{"compound": "atomic F on the Si-terminated hexagonal MoSi2(10-11) surface", "system": "the most weakly bound atom of an adsorbed layer of 5.6 F atoms/nm² (4 per cell), with the others left on the surface, most stable site", "method": "rev-vdW-DF2", "smallest of the three fluorine vibration frequencies in the rigid-lattice approximation [cm^-1]": 142, "F vibrational frequency (second highest of three modes, frozen lattice) [cm^-1]": 185, "ν_max(F) (highest of 3 modes, fixed host) [cm^-1]": 641}
{"compound": "β-Si3N4(0001) functionalized with 6.0 NH2 and 6.0 NH per square nanometer", "system": "reaction Ta-N-H* + Ti(NMe2)4 → Ta-N-Ti(NMe2)3* + HNMe2 (next cycle's ligand exchange; following N-H* + TaCl5 → N-TaCl4* + HCl and then N-TaCl4* + NH3 → N-TaCl3(NH2)* + HCl and then N-TaCl3(NH2)* + NH3 → N-TaCl2(NH2)2* + HCl and then N-TaCl2(NH2)2* + NH3 → N-TaCl(NH2)3* + HCl and then N-TaCl(NH2)3* + NH3 → N-Ta(NH2)4* + HCl; the grafted Ta is bonded to one NH of the surface), 1.50 nm² supercell", "method": "RPBE//r²SCAN+rVV10", "remark": "not checked against measurements; other bonds change too", "reaction energy from separated reactants to separated products [eV]": 0.81, "reaction energy from isolated reactants to adsorbed products (before desorption) [eV]": 1.23, "volatile by-product desorption energy [eV]": -0.42}
{"compound": "cubic In2O3", "system": "Ti-for-In substitution next to a N-for-O substitution, charge +2, on the In site with 6 O at 2.13 to 2.23 Å, atom: Ti with 1 N at 1.93 Å and 5 O at 1.98 to 2.06 Å, part of the defect", "method": "r²SCAN", "ground-state Bader charge of Ti [e]": 2.20}
{"compound": "diamond cubic Si", "system": "substitutional Ga impurity next to a substitutional Ga impurity, M_tot = 0 μ_B at q = 0, M_tot = 1 μ_B at q = -1", "method": "r²SCAN", "remark": "such values missed their lab check", "ΔE_rel at q = 0, initial geometry q = -1 [eV]": 0.13, "Huang-Rhys parameter for charge state 0, from the relaxed geometry of charge state -1": 8.4, "effective phonon energy ħΩ in charge state 0, along the 0/-1 configuration coordinate [meV]": 15, "ΔE_rel at q = -1, initial geometry q = 0 [eV]": 0.23, "Huang-Rhys parameter for charge state -1, from the relaxed geometry of charge state 0": 9.7, "effective phonon energy ħΩ in charge state -1, along the 0/-1 configuration coordinate [meV]": 23}
{"compound": "clean NiSi(010) slab (Miller indices referred to the Pnma cell with b shortest)", "system": "surface Si atom (bonded to 4 Ni and Si, and to N of the adsorbate; 0.2 Å above the adsorbate-free surface's top heavy atom; one of 2 alike) beside intact adsorbed Zr(NEtMe)4, coverage = 0.44/nm2", "method": "r²SCAN on r²SCAN+rVV10 geometries", "remark": "the thin slab distorts; the surface is metastable, as it has a lower form; partly dissociated, with a bond stretched by over 18%", "ground-state Bader charge of Si [e]": 0.84, "Bader atomic charge q(Si) in the core-hole final state, hole charge counted [e]": 0.12}
{"compound": "LaF3 (0001) surface", "system": "ligand transfer F* + HCl → Cl* + HF, which hands Cl to a top La atom (originally bonded to 9 F), 1.33 nm² surface cell", "method": "HSE06-D3(BJ)//r²SCAN+rVV10", "remark": "r2SCAN+rVV10 missed its lab check on barriers; a more strongly bound state lies off this path", "highest overall barrier between any state and a later state, with the desorption step counted [eV]": 0.46}
{"compound": "HfB2", "space_group": "P6/mmm", "system": "interstitial Li", "method": "PBEsol on r²SCAN geometries", "remark": "not checked against measurements; may not be converged with the cell's size", "dissolution energy of Li, referenced to bulk Li [eV]": 6.62}
{"compound": "NiF2 (110) surface", "system": "reaction Ni* + 2 F* + Si(CH3)3(OCH3)(g) → Ni vacancy + NiF(OCH3)(g) + SiF(CH3)3(g) at a top Ni atom (originally bonded to 5 F), 1.20 nm² surface cell", "method": "r²SCAN+rVV10", "remark": "this method missed its lab check on which materials etch", "overall energy of reaction per atom etched [eV]": 5.13}
{"compound": "HfO2/SiO2 on Si0.75Ge0.25(001) strained to Si", "system": "O atom (bonded to 2 Si at 1.64 Å with an angle of 138°; 2.5 Å from the defect's centre; 0.1 Å into the Si0.75Ge0.25 from the Si0.75Ge0.25/SiO2 interface at the channel's lower face) at interstitial H (charge 0; spin moment 1 μB; 1.4 Å into the amorphous SiO2 from the Si0.75Ge0.25/SiO2 interface at the channel's lower face) in a stack", "method": "PBEsol ΔSCF on HSE06 geometries", "remark": "atoms' shifts narrowly missed their lab check; one small model of the interface; the alloy is an ordered stand-in; the mean of any spin-split line", "O 1s core-level shift (CLS) referenced to the same atom in the defect-free cell [eV]": -0.02}
{"compound": "Al2O3 on InGa3Zn2O8 (both amorphous)", "system": "O atom (bonded to 1 Al at 1.81 Å, 1 Ga at 1.82 Å and 1 In at 2.24 Å; 1.9 Å from the defect's centre; 0.6 Å into the amorphous InGa3Zn2O8 from the interface) at an O vacancy (charge +2; 0.2 Å into the amorphous InGa3Zn2O8 from the interface) in a stack", "method": "HSE06 ΔSCF", "remark": "atoms' shifts narrowly missed their lab check; one small model of the interface; includes a wider rearrangement of the stack", "ΔBE(O 1s) vs. the interior mean of defect-free amorphous InGa3Zn2O8 [eV]": 0.61}
{"compound": "NH3/CoAl(110) adsorption system (Al/Co-terminated, 6.6 AlCl/nm² preadsorbed)", "system": "surface cell area 0.91 nm²", "method": "optB88-vdW//rev-vdW-DF2", "remark": "the same calculation in rev-vdW-DF2 missed its lab check on clean surfaces", "chemisorption or physisorption energy (negative if bound) [eV]": -0.86, "adsorption energy difference from the bare surface (positive if weaker) [eV]": 0.06}
{"compound": "the reaction cyclo[C(CH3)(SiI2)CHCHCHCH]* → cyclo[C(CH3)(SiI)CHCHCHCH]* + I* on Si-terminated HfSi(210) (axes b < c < a)", "method": "harmonic transition-state theory on optB88-vdW//rev-vdW-DF2", "remark": "the same calculation in rev-vdW-DF2 missed its lab check on barriers", "decadic logarithm of the forward rate coefficient in s⁻¹ at 200 °C": 13.0, "decadic logarithm of the forward rate coefficient in s⁻¹ at 300 °C": 13.1, "decadic logarithm of the forward rate coefficient in s⁻¹ at 400 °C": 13.1, "log10(k_rev/s⁻¹) at 300 °C, per site at unit coverages": 9.9}
{"compound": "bare monoclinic HfO2(-111)", "system": "C atom (in C2F3O2; bonded to 2 O and C) of reacted CF3COOH (split into C2F3O2 (on Hf) and H (on O)), coverage 0.76 per nm²", "method": "r²SCAN ΔSCF on r²SCAN+rVV10 geometries", "remark": "its lab check passed, but had no case like this; other products may be lower; less sure, as electrons probably drifted into a level that the hole pulls down", "C 1s binding energy (referenced to the vacuum level of the adsorbate-free surface, calibrated to one measured line) [eV]": 294.27}
{"compound": "a free-standing (001) film of 6 cation layers cut from monoclinic (P21/c) HfO2", "system": "2×1 cell, bare, doped with 1 Mg for Hf and 1 O vacancy per 53 Å² cell, dopants in the middle layers", "method": "r²SCAN+rVV10", "remark": "not checked against measurements", "mean doping-induced bond-vector change in cation layer 1 from the surface, averaged over both faces [Å]": 0.05, "mean doping-induced bond-vector change in cation layer 2 from the surface, averaged over both faces [Å]": 0.10, "mean doping-induced bond-vector change in cation layer 3 from the surface, averaged over both faces [Å]": 0.25}
{"compound": "gaseous CoF(iPr-amd)", "system": "name: (N,N'-diisopropylacetamidinato)fluorocobalt", "method": "binary-encounter-Bethe (BEB) theory on G0W0 levels//ωB97X-D3(BJ)", "remark": "not checked against measurements", "Maxwellian EII rate coefficient at kT_e = 2 eV [m³/s]": 6.6e-16, "Maxwellian EII rate coefficient at kT_e = 3 eV [m³/s]": 5.2e-15, "Maxwellian EII rate coefficient at kT_e = 5 eV [m³/s]": 3.5e-14, "Maxwellian EII rate coefficient at kT_e = 10 eV [m³/s]": 1.9e-13}
{"compound": "4H-SiC", "system": "vanadium-for-Si substitution next to a F-for-C substitution, 4H polytype, charge 0, spin 1, on the hexagonal site of Si and the quasi-cubic site of C, about Cs symmetry, nucleus: V with 1 F at 1.95 Å and 3 C at 1.99 to 2.01 Å, part of the defect and with the most spin", "method": "DD-PBE0 on HSE06 geometries", "integrated spin magnetization in the atom's Voronoi volume [electrons]": 1.818}